Calculated properties

| Formula | Case | Theory | Remark | Distance from the projectile to the nearest atom at 27.7 fs [angstrom] | Distance from the projectile to the nearest atom at 32.4 fs [angstrom] | Distance from the projectile to the nearest atom at 41 fs [angstrom] | Distance from the projectile to the nearest atom at 53.2 fs [angstrom] | Distance from the projectile to the nearest atom at 96.1 fs [angstrom] | Distance from the projectile to the nearest atom at 134.6 fs [angstrom] |
|---|---|---|---|---|---|---|---|---|---|
| H/Si(100)-(2×1) (two H per dimer, one on each atom) | one impact of a neutral 50 eV Ar atom, incident at 55° from the normal, on a line that passes 1.07 Å from H 1.4 Å above the top and 1.85 Å from Si at the top, slab at 0 K, depths below the host's highest atom, negative above it | r²SCAN molecular dynamics | one trajectory, not a mean | 2.13 | 1.80 | 1.50 | 2.47 | 2.30 | 2.42 |